- NaCrP₂S₆ [P2₁/c, no. 14]: r2SCAN field gradient Vzz (Na) 0.72 ×10²¹ V/m², field gradient's asymmetry (Na) 0.81, quadrupole coupling size (Na) 1.82 MHz, highest NQR line (Na) 1.00 MHz, field gradient Vzz (Cr) 1.48 ×10²¹ V/m², field gradient's asymmetry (Cr) 0.88